Computed values

Calculations on the reaction BH3(g) + H* → BH2* + H2(g) (exchange with a surface group; the two bonds swap partners) at a surface Si atom on biaxially strained H-covered Si(001)-(2×1), ε = +3.0% (2.51 nm² surface cell) with HSE06-D3(BJ)//r2SCAN+rVV10 (remark: not checked against measurements; a higher saddle may lie on the way; the saddle covers only a later part of the step; the saddle covers only part of the step) yield an energy barrier of the reverse surface reaction, from adsorbed products of 0.08 eV.